First-principles data

When Li4TmY3Se8 (R-3m) is calculated with r2SCAN meta-GGA, the effective mass of electrons in the (001) plane is 0.48 mₑ and the me* along c is 0.62 mₑ. When MgAg3Al3 (R-3) is calculated with r2SCAN meta-GGA, the 4d-projected electron count per Ag site in the occupied bands is 9.8, the centroid of the occupied Ag 4d PDOS (EF = 0) is -5.82 eV, the 3p-projected electron count per Al site in the occupied bands is 2.6 and the centroid of the occupied Al 3p PDOS (EF = 0) is -3.15 eV.